amorphous SiO2 with a surface OH density of 4.1 nm⁻², band of the antisymmetric C-H stretch of CH3 bonded to O (2 modes per cell) at the reacting site after the step O-H* + SiMe3(OMe) → O-SiMe2(OMe)* + CH4, 1.5 nm² supercell
functional: DFT-PBEsol
remark: not checked against measurements; one small patch, and a learned potential made the glass; the product may have lower forms
infrared intensity (per cell, field normal to the surface): 4.9 km/mol

amorphous indium-gallium oxide (1:5 In:Ga), O atom (bonded to 3 Ga; to 1 In and 3 Ga without the defect; 2.58 Å from the defect) at interstitial H (charge -1; as a hydroxyl; nearest metals Ga at 2.3 Å, Ga at 2.6 Å, In at 2.7 Å, Ga at 2.8 Å and Ga at 3.1 Å)
functional: DFT (r2SCAN)
remark: not checked against measurements; a learned potential made the glass; metals trap two of the electrons, and in HSE06 such forms are almost never as stable as charge +1; without the cell's charged background, about 0.2 eV higher per unit of positive charge; with the core hole its sign may differ
initial-state O 1s binding-energy shift (relative to its element's mean in the defect-free film): -0.20 eV
initial-state O 1s binding-energy shift (relative to the same atom without the defect): -0.73 eV

molybdenite (MoS2) (P63/mmc), complex of carbon on the sulfur site and selenium on the sulfur site, 2H phase, experimental lattice constants, charge state 0, C_3v symmetry
functional: DFT-PBEsol
mean distance from C to 3 Mo neighbours (for the defect's C): 2.014 Å

4H-SiC, ruthenium on the silicon site, 4H polytype, charge -1, spin 1/2, on the hexagonal site of Si, about Cs symmetry, nucleus: C with 3 Si at 1.85 to 1.87 Å and 1 Ru at 2.00 Å, 2.0 Å from the atom with the most spin, mean of 2 alike
functional: hybrid DFT (HSE06)
isotropic ¹³C hyperfine coupling a: -9.03 MHz
axial ¹³C hyperfine coupling b (A∥ = a + 2b): 3.18 MHz
net spin on the atom (in its Voronoi cell): 0.034 electrons
net s spin on the atom (in its PAW sphere): -0.001 electrons
net p spin on the atom (in its PAW sphere): 0.005 electrons

α-Ga2O3, nitrogen on the oxygen site, q = +5, N relaxed off-site to a vacancy–interstitial-like geometry, no electron–phonon scattering, defect density 1e20 cm⁻³
functional: r2SCAN + T-matrix and Boltzmann transport
remark: this method missed its lab check on dopants that give free carriers; the defect's scattering is probably a little low
lattice thermal conductivity at 300 K (perpendicular to c): 10.1 W/(m K)
lattice thermal conductivity at 300 K (along c): 11.0 W/(m K)

the reaction Ru(dmpd)2* → Ru(CH3C(CH)CHC(CH2)CH3)(dmpd)* + H* on Ru(0001), dmpd: 2,4-dimethylpentadienyl
functional: rev-vdW-DF2
C-H distance in the transition state (breaking bond): 1.54 Å
magnitude of the transition state's imaginary frequency (rigid slab): 725 cm-1
net Bader charge on the adsorbate in the transition state: -0.21 e
zero-point correction to the forward barrier: -0.16 eV

initially bare Al(100), then modified (added O: 0.8 per nm²), recoil ejection of O from the surface, kick along the outward normal to the O atom, which has 3 O-Al bonds to the surface and is outermost, 1.27 nm² cell at 0 K
functional: r2SCAN+rVV10 on r2SCAN geometries
remark: the same calculation in r2SCAN missed its lab check on differences between elements' cohesive energies
frozen-atom removal energy (to take neutral O far away with every atom frozen): 7.51 eV

reaction Al(CH3)3* → Al(CH3)2* + CH3* on Al/Ni-terminated NiAl(110) precovered with 3.0 Me-amd per nm², 1.64 nm² cell, Me-amd: N,N'-dimethylacetamidinate
functional: rev-vdW-DF2
remark: this method missed its lab check on clean surfaces' barriers; the saddle has no imaginary mode on a rigid slab
activation barrier from the adsorbed reactant: 1.10 eV
reverse activation barrier from the separately adsorbed products: 1.17 eV
energy of the transition state relative to the gas-phase reactant: 0.66 eV

monoclinic ZrO2 (P21/c), Au on Zr's site, net spin 1 μB at charge -2 and 0 μB at charge -3, in a metastable form at charge -2
functional: HISS
remark: it has rearranged away from the named sites; one vibration describes it poorly; the host also self-traps holes; such barriers missed their lab check, and real ones can be far lower
classical capture barrier from the configuration-coordinate curves (hole capture at charge -3): 1.88 eV
Marcus capture barrier (hole capture at charge -3): 0.48 eV

a-InGaZnO (In:Ga:Zn = 3:2:1), O atom (bonded to 3 In and 1 Ga; 2.46 Å from the defect) at an O vacancy with one H 2.8 Å away (charge -1; as H on metal; the missing O was bonded to 4 In; the metals nearest to the vacant site are In at 1.7 Å, In at 2.0 Å, In at 2.2 Å, In at 2.4 Å and Ga at 3.4 Å)
functional: DFT (r2SCAN)
remark: such values missed their lab check; a learned potential made the glass; it may ionize in a larger cell; metals trap two of the electrons, and in HSE06 such forms are almost never as stable as charge +1; the sign means little, as η is near 1
quadrupole coupling C_Q of ¹⁷O: 2.32 MHz
field-gradient asymmetry η: 0.97

O diffusion from a deeper to a shallower site at Al/Ir-terminated IrAl(110), most weakly bound atom of a 9.8 atoms/nm² O adlayer (5 per cell), the rest remaining adsorbed, from its most stable site at a depth of 2.15–4.3 Å to its most stable subsurface site within 2.15 Å of the surface
functional: rev-vdW-DF2
remark: not checked against measurements; a whole plane shifted sideways, so it may depend on the slab's size; metastable, as a structure with a displaced host atom lies lower; a lower minimum on the inner side makes the barrier from there higher; the saddle leads to a state with a displaced host atom; not the effective barrier, as the route passes a lower minimum that would trap the atom
energy of the saddle point relative to the starting site (without zero-point energy): 0.73 eV

the aqueous cleavage of the Si-C bond of SiF3-CH2Si(OH)3 (a cluster model of SiC or SiCO) by HF, 3 further explicit waters, etchant at 1 mol/L, associative path
functional: B3LYP-D4/C-PCM
remark: this method missed its lab check
Gibbs energy rise at 25 °C (between the two points that set ωB97M-V's barrier): 143.4 kJ/mol

B-Nb2O5, arsenic on the niobium site
functional: DD-RSH-CAM
remark: the carriers may be the host's own; a charge may not be stable
transition level above valence band (+2/0): 2.09 eV
transition level below conduction band (+2/0): 2.73 eV

aminated monoclinic HfO2(001) (bridging NH2: 3.8 nm⁻², bridging OH: 3.8 nm⁻²), surface Hf atom (bonded to 6 O; 1.7 Å below the adsorbate-free surface's top heavy atom) beside intact adsorbed hexafluoroacetylacetone (enol), at a coverage of 0.95/nm²
functional: r2SCAN on r2SCAN+rVV10 geometries
remark: the surface is metastable, as it has a lower form; at best metastable, as a reacted form is lower; a bond of the surface opens
Bader charge of Hf (ground state): 2.61 e
Bader charge of Hf (with the core hole, counting its charge): 2.76 e

hexagonal La2O3 (P-3m1), iron on the lanthanum site, spin magnetic moments of 6 and 5 μB in charge states +1 and 0, respectively
functional: HISS
remark: such values missed their lab check
relaxation energy (charge +1, from the geometry of charge 0): 1.14 eV
Huang Rhys factor (charge +1, from the geometry of charge 0): 40
effective phonon energy (charge +1, along the +1/0 configuration coordinate): 23 meV
relaxation energy (charge 0, from the geometry of charge +1): 1.24 eV
Huang Rhys factor (charge 0, from the geometry of charge +1): 41
effective phonon energy (charge 0, along the +1/0 configuration coordinate): 26 meV

amorphous In-Zn oxide (In:Zn = 1:3), Zn atom (bonded to 4 O at 1.86 to 2.48 Å), defect-free, quenched sample 7
functional: HSE06 on r2SCAN geometries
remark: such values missed their lab check; a learned potential made the glass
quadrupole coupling C_Q of ⁶⁷Zn: 40.1 MHz

an NbOI2-type monolayer of HfOF2, in a form with no polar shift, on the polar form's lattice
functional: DFT (LDA)
remark: not checked against measurements; it has no polar well
energy relative to the polar form: 0.0 meV per 8-atom cell

InN(11-20) clean surface, reaction Ga(CH3)3(g) → Ga(CH3)2* + CH3* (dissociative adsorption; Ga(CH3)2 goes to the N atom and CH3 to the In atom) at two bonded surface atoms (bare In and bare N), surface cell area 1.40 nm²
functional: RPBE//r2SCAN+rVV10
remark: not checked against measurements
adsorption energy before reaction (negative if bound): -0.35 eV
reaction energy (from the separated reactants to the product): -0.77 eV

a-InGaZnO (In:Ga:Zn = 2:3:1), O atom (bonded to 3 In and 1 Zn; 3.70 Å from the defect) at an O vacancy holding one H (charge +1; as H on metal; the missing O was bonded to 3 In and 1 Ga; nearest metals In at 2.3 Å, In at 2.4 Å, Ga at 2.4 Å, In at 2.5 Å and Ga at 2.8 Å)
functional: HSE06 on r2SCAN geometries
remark: such values missed their lab check; a learned potential made the glass
quadrupole coupling C_Q of ¹⁷O: -1.49 MHz

rock-salt MgO, complex of sodium on the magnesium site and sodium on the magnesium site, charge -1, spin 1/2, about C2v symmetry, nucleus: Mg with 6 O at 2.09 to 2.11 Å, 3.43 Å from the atom with the most spin, mean of 2 alike
functional: hybrid DFT (HSE06)
remark: HSE06, which gave the structure, may spread the hole too far
quadrupole coupling eQVzz/h of ²⁵Mg: 0.85 MHz
net spin on the atom (in its Voronoi cell): -0.002 electrons

silicon (100) surface (2×1) whose dimers each carry one hydrogen atom and one NH2 group, with all the groups on the same side of the row, surface Si atom (bonded to H and 2 Si, and to F of the adsorbate; 1.6 Å below the adsorbate-free surface's top heavy atom) beside reacted XeF2 (split into Xe (with no bond to the surface) and 2 × F (on Si)), at a coverage of 0.85/nm²
functional: PBEsol ΔSCF on r2SCAN+rVV10 geometries
remark: its lab check passed, but had no case like this; other products may be lower
core-level Si 2p3/2 binding energy (from the vacuum level of the adsorbate-free surface, calibrated to one measured line): 104.64 eV
core-level Si 2p3/2 binding-energy shift (relative to the substrate's own line): 1.26 eV

wurtzite GaN, complex of lithium on the gallium site and magnesium on the gallium site, spin magnetic moments of 2 and 1 μB in charge states +1 and 0, respectively
functional: HISS
remark: the same atoms are lower as another defect
mass-weighted displacement ΔQ between the charge states (+1/0): 2.30 amu^½ Å
largest displacement of an atom between the charge states (+1/0): 0.14 Å

Si4O5N2 (amorphous), reaction Si-O + HCl → Si-Cl + H-O of one molecule with one Si-O bond, for one 1.63 Å Si–O bond selected for low transition-state energy, attacked Si coordinated by 3 O and 1 N, leaving O by 2 Si, Si–O–Si angle 131°
functional: r2SCAN+rVV10
remark: this method missed its lab check on reaction energies; a learned potential made the glass; the attacked bond doesn't fully break
free energy of reaction (each gas at 1 bar, 25 °C): 0.97 eV
free energy of reaction (each gas at 1 bar, 400 °C): 1.54 eV
free energy of reaction (each gas at 1 bar, 900 °C): 2.27 eV

NiAl(001)/PbZr0.5Ti0.5O3(001)/NiAl(001) capacitor (P4mm film, Ni-terminated electrodes) under short-circuit boundary conditions, 17 cation planes thick, ending in PbO, ordered alloy, CsCl-type NiAl strained to fit the film, abrupt single-domain model, planes counted from the interface that the polarization points away from
functional: r2SCAN+rVV10
remark: not checked against measurements
mean cation Bader charge in cation plane 13: 1.40 e
mean cation Bader charge in cation plane 14: 2.46 e
mean cation Bader charge in cation plane 15: 1.40 e
mean cation Bader charge in cation plane 16: 2.45 e
mean cation Bader charge in cation plane 17: 0.93 e

zinc-blende ZnS (F-43m), interstitial Cl, in the lowest form on its migration path
functional: hybrid DFT (HSE06)
remark: a rival form or path lies close; not checked against measurements
lowest principal value of the elastic dipole (positive if it expands the crystal) (charge +1, Fermi level at the valence band top): 10.2 eV
middle principal value of the elastic dipole (positive if it expands the crystal) (charge +1, Fermi level at the valence band top): 13.0 eV
highest principal value of the elastic dipole (positive if it expands the crystal) (charge +1, Fermi level at the valence band top): 19.4 eV

hydroxylated α-Al2O3(0001) with 15.3 bridging OH/nm², reaction O-H* + Mn(EtCp)2 → O-Mn(EtCp)* + EtCpH (first ligand exchange), surface cell area 1.37 nm²
functional: HSE06-D3(BJ)//r2SCAN+rVV10
remark: r2SCAN+rVV10 missed its lab check on barriers; crowded by its periodic images
activation barrier (from the adsorbed state): 1.08 eV
reverse barrier (from the adsorbed products): 1.14 eV
overall barrier (largest rise from any state to a later one, desorption included): 1.08 eV

Cr solute at the Σ13 (431)/[-111] symmetrical tilt grain boundary of bcc Mo, one segregated atom for every 1.01 nm² of boundary
functional: DFT (r2SCAN)
remark: this method missed its lab check
segregation energy from a substitutional site in bulk Mo (negative if bound) (most stable site): -0.49 eV

diamond-cubic Ge (Fd-3m), complex of substitutional carbon and substitutional nitrogen, at the measured lattice, charge 0, spin 1/2, about C3v symmetry, nucleus: Ge with 1 C at 1.99 Å and 3 Ge at 2.47 to 2.50 Å, 1.99 Å from the atom with the most spin, mean of 3 alike
functional: hybrid DFT (HSE06)
remark: the isotropic part lacks core polarization
principal ⁷³Ge hyperfine value (smallest in size): 12.2 MHz
principal ⁷³Ge hyperfine value (middle in size): 13.5 MHz
principal ⁷³Ge hyperfine value (largest in size): 14.0 MHz

reaction Ti(N(CH3)2)2Cl2* → Ti(N(CH3)2)Cl2* + N(CH3)2* on Al-terminated γ-TiAl(110) precovered with 7.3 Cl per nm², 1.37 nm² surface supercell
functional: harmonic transition-state theory on RPBE//rev-vdW-DF2
remark: the layer has a lower arrangement that the search missed; the surface itself rearranges; counts from the reactant's rearranged layer; the top may be too high, as its layer is in a higher form than the reactant's; the search may have missed a lower arrangement of the layer; may include a further rebuilding of the surface; the layer is metastable; any barrier to entering the layer is left out; may be too fast, as any rise to the separated fragments isn't counted
log10 of the reaction probability per collision from the gas (300 °C, if the layer doesn't block it): -35.4

(100)-oriented Si0.5Ge0.5 with a 2×1 surface whose dimer atoms each carry one Cl, etch step (*Si)2GeCl2 → the surface without it + GeCl2(g) (GeCl2 leaving; once the site has reacted with 1 HCl), at the Ge that starts bonded to Cl at 2.17, Cl at 2.19, Si at 2.41 and Si at 2.43 Å, whose 2.43 Å bond breaks, whose 2.41 Å bond breaks, 1.22 nm² cell
functional: HSE06-D3(BJ)//r2SCAN+rVV10
remark: r2SCAN+rVV10 missed its lab check on desorption; includes the strain of a crowded layer; one random arrangement of the alloy
reaction energy (to the separated products): 2.41 eV
desorption energy of the gaseous product: 0.74 eV

Mo self-diffusion along the coincidence interface of Mo(110) with Ti(0001), CSL-type match of 15:14 surface cells, in-plane rotation 0.4°, Ti strain 1.4% and -0.6%
functional: DFT (r2SCAN)
remark: this method missed its lab check; an idealized interface; may depend on the cell's width; metastable, as the host can rebuild around the defect; the interface's composition is only metastable; not relaxed in its magnetic state
formation energy of the Mo self-interstitial: -0.82 eV

amorphous Ga-Zn oxide (Ga:Zn = 5:1), O atom (bonded to 3 Ga; to 2 Ga and 1 Zn without the defect; 2.50 Å from the defect) at interstitial H (charge -1; as H on metal; nearest metals Zn at 1.7 Å, Ga at 1.7 Å, Ga at 2.6 Å, Ga at 2.6 Å and Ga at 3.3 Å)
functional: LAK on r2SCAN geometries
remark: such values missed their lab check; a learned potential made the glass; usually not the lowest form at this charge; the sign means little, as η is near 1
quadrupole coupling C_Q of ¹⁷O: -3.34 MHz